DFT results

Si₇C (Pm) was studied in GFN1-xTB (tight binding), where its average volume per atom equals 18.9 Å^3/atom.
Within r2SCAN meta-GGA, Ga₅AlN₆ (Pmm2) is found to have an average volume per atom of 11.3 Å^3/atom.